Simulation summary

| formula | symmetry | case | method | result |
|---|---|---|---|---|
| AgPtAu6 | I4/mmm | - | r2SCAN | density of states within about 0.2 eV of the Fermi level 0.289 states/eV per atom |
| rhombohedral Y₄HfZr₃O₁₄ | R3̄m | (0001) biaxial strain, ε = +3% | PBE0@PBE | calculated smallest direct gap 5.481 eV |